Simulation summary

| Formula | Symmetry | Method | Remark | Energy of mixing from Co2C and Co2B in the Pnnm structure [meV/atom] |
|---|---|---|---|---|
| Co₄BC | Fdd2, no. 43 | r²SCAN+rVV10 | doubtful: the cell and its end members may not have kept one structure | 54.00 |